{"formula": "clean Ru(0001) surface", "case": "Mo atom (bonded to 4 N, and to Ru of the surface) of intact adsorbed Mo(NtBu)2(NMe2)2, θ = 0.63 nm⁻²", "xc": "r2SCAN+rVV10", "remark": "partly dissociated, with a bond stretched by over 18%", "distance from Mo to its nearest bonded N neighbour [Å]": 1.91, "longest Mo–N bond length [Å]": 2.43, "distance from adsorbate Mo to the bonded surface Ru atom [Å]": 2.32, "height h above the top non-H atom of the adsorbate-free slab [Å]": 2.1}